Computed values

Calculations on Bi2ZnS4 (Fd-3m) with r2SCAN+rVV10 yield a mean energy of the filled sulfur 3p states measured from the valence band edge of -2.32 eV. Calculations on LaCuSe2 (P21/c) with r2SCAN+rVV10 yield a mean energy of the filled selenium 4p states measured from the valence band edge of -3.38 eV. With r2SCAN+rVV10, we obtain for Ba1 K2 Np1 Te4 (P2/m) a mean energy of the filled neptunium 5f states measured from the valence band edge of -1.11 eV, a Te 5s electron count per atom (filled states) of 1.8, a mean energy of the filled tellurium 5s states measured from the valence band edge of -9.76 eV, a Te 5p electron count per atom (filled states) of 4.9 and a mean energy of the filled tellurium 5p states measured from the valence band edge of -1.34 eV. With r2SCAN+rVV10, we obtain for Ca2 K3 Pa1 S6 (C2/m) a mean energy of the filled sulfur 3p states measured from the valence band edge of -1.00 eV. With r2SCAN+rVV10, we obtain for Hf2 K2 Mg1 Te6 (C2/m) a mean energy of the filled tellurium 5p states measured from the valence band edge of -2.34 eV. With r2SCAN+rVV10, we obtain for SrYAgTeSe2 (Cmcm) a mean energy of the filled tellurium 5p states measured from the valence band edge of -2.41 eV, a Se 4p electron count per atom (filled states) of 4.9 and a mean energy of the filled selenium 4p states measured from the valence band edge of -2.54 eV. Calculations on K2CmCl5 (Pnma) with r2SCAN+rVV10 yield a mean energy of the filled chlorine 3p states measured from the valence band edge of -1.29 eV. Calculations on S1 Se1 Sn1 (P63mc) with r2SCAN+rVV10 yield a mean energy of the filled sulfur 3p states measured from the valence band edge of -2.23 eV.